transition-state theory on rev-vdW-DF2//r2SCAN+rVV10 run on a-HfO2 (6.7 OH/nm²), (cyclopentadienyl)tris(dimethylamido)hafnium adsorbed on a full inhibitor layer of 2,2,6,6-tetramethyl-3,5-heptanedione (enol) (bound by Hthd + OH* → C11H19O2* + H2O; 1.7 per nm²), less one molecule per cell,, 1.19 nm² cell, gas at 10 Pa (remark: not checked against measurements; one patch of a glass that a learned potential made; with estimated vibrations) finished: log10 θ_mol,eq (fractional, non-reactive) at 250 °C = -7.3
PBE0-D3(BJ)/SMD//B3LYP-D4 run on Si-N cleavage reaction in silicon nitride wet etching by aqueous HF2⁻ (model cluster Si(NH2)2F-NHSiH3), 4 further explicit waters, etchant at 1 mol/L, associative path (remark: this method missed its lab check) finished: relative Gibbs energy of intermediate 3 (adduct, 25 °C, separated reactants = 0) = -6.7 kJ/mol, ΔG_TS4 relative to the sum of the isolated reactants (H transfer, T = 25 °C) = 2.6 kJ/mol, ΔG(INT4) vs. separated reactants (adduct, 25 °C) = -0.5 kJ/mol, ΔG(TS5) vs. separated reactants (H transfer, 25 °C) = 19.6 kJ/mol, free-energy difference at 25 °C (fifth intermediate, an adduct, minus separated reactants) = 18.6 kJ/mol, ΔG‡ of the Si-N bond-breaking transition state TS6 with respect to the separated reactants at 25 °C = 21.7 kJ/mol